Simulation summary

C15H16N2O2 in P-1
functional: r2SCAN+rVV10
theoretical smallest direct gap: 3.14 eV

C10H10CdCl2N2S2 in C2/c
functional: DFT-HSE06
theoretical smallest direct gap: 3.37 eV
theoretical SOC-corrected band gap: 3.30 eV

ordered K₀.₅Na₁.₅SeO₃ in P-3, trigonal
functional: DFT-HSE06
theoretical smallest direct gap: 5.82 eV
theoretical SOC-corrected band gap: 5.53 eV

PbGe₂Br₆ in C2/m, monoclinic
functional: r2SCAN+rVV10
theoretical smallest direct gap: 2.52 eV
theoretical SOC-corrected band gap: 2.33 eV

LuScO3 in Pnma
functional: DFT-HSE06
theoretical smallest direct gap: 6.51 eV
theoretical SOC-corrected band gap: 6.37 eV

CrSiO₃ in C2/c, monoclinic
functional: DFT-HSE06
theoretical smallest direct gap: 2.68 eV

Ca₂ScPaN₄ in P2/m, monoclinic
functional: DFT-HSE06
theoretical smallest direct gap: 2.22 eV
theoretical SOC-corrected band gap: 1.92 eV
theoretical smallest direct gap including spin–orbit coupling (SOC): 2.08 eV

C₂H₆ClNO₄S₂ in P2₁/c, monoclinic
functional: DFT-HSE06
theoretical smallest direct gap: 5.41 eV
theoretical SOC-corrected band gap: 5.41 eV